Simulation summary

With optB88-vdW, we obtain for Ag2Ti3In in No. 123 a density of states within about 0.4 eV of the Fermi level of 1.200 states/eV per atom, a spin polarisation near the Fermi level of 0.81 % and a largest spin moment on one atom of 0.731 μB.